DFT results

According to r²SCAN+U shifted to the HSE06 gap, Sc₂Ti₄O₉ (Cc) has a computed onset above band gap of 0.09 eV, an onset of direct absorption at 10 per μm of 2.55 eV, a direct absorption at 589 nm of 0.00 per μm and an efficiency of an ideal solar cell 0.5 μm thick by direct absorption of 17.6 %.
At the r²SCAN shifted to the HSE06 gap level, Li₂CeSc₂Se₆ (C2/m) shows a computed onset above band gap of 0.32 eV, an onset of direct absorption at 10 per μm of 2.49 eV, a direct absorption at 589 nm of 0.21 per μm and an efficiency of an ideal solar cell 0.5 μm thick by direct absorption of 16.2 %.